First-principles data

At the PBEsol on r²SCAN+rVV10 geometries level, a shorted capacitor of polar (Pca21) Hf0.5Zr0.5O2 (001) between RuAl(110) electrodes (8 cation planes thick, ordered alloy, CsCl-type RuAl strained to fit the film, abrupt single-domain model, polarization counted from cubic fluorite, with 1 O added for each outermost cation at its top interface) (remark: not checked against measurements; an electrode reconstructed) shows a ΔΦ_Bn (mean of top and bottom interfaces, up minus down polarization) of -0.11 eV and an E_up − E_down per unit area of -0.34 J/m^2.